tin lead silicide SnPbSi (P-3m1) by SCAN+rVV10 -> DOS within ~0.2 eV of EF 0.185 states/eV per atom
WNi₂Cu intermetallic (P4/mmm) by r²SCAN -> DOS within ~0.2 eV of EF 0.552 states/eV per atom, ⟨vF⟩ 4.240 10⁵ m/s, direction-averaged ωp 5.558 eV, basal-plane Drude plasma energy ħω_p 5.754 eV, c-axis unscreened plasma energy 5.144 eV, direction-averaged ρλ 9.018 10⁻¹⁶ Ω m²